r2SCAN+rVV10 gives the reaction [C4H9S]* + MoO2Cl2 → Cl* + [C4H9S]MoO2Cl at a full inhibitor layer of butanethiol (bound by BuSH + OH* → C4H9S* + H2O; 3.3 per nm²), less one molecule per cell, on amorphous HfO2 surface bearing 6.7 OH groups per nm² (cell footprint 1.19 nm²) (remark: not checked against measurements; from a constrained structure, not a true saddle; one patch of a glass that a learned potential made; the constraint may raise the top) a ΔE‡ relative to the separated reactants of -0.83 eV and an activation barrier relative to the adsorbed state of 0.35 eV.
rev-vdW-DF2//r2SCAN+rVV10 gives the reaction Mo(C6H6)2 → C12H11Mo* + H* (by C-H scission) at a full inhibitor layer of butanethiol (bound by BuSH → C4H9S* + ½ H2; 5.9 per nm²) on pristine Mo(110) (cell footprint 1.54 nm²) (remark: not checked against measurements; a structure isn't fully relaxed; from a constrained structure, not a true saddle; the inhibitors move aside, over an unknown barrier) a ΔE‡ relative to the separated reactants of 6.71 eV and a ΔE_TS = E_TS(with inhibitor) − E_TS(without inhibitor), best site on each surface of 9.64 eV.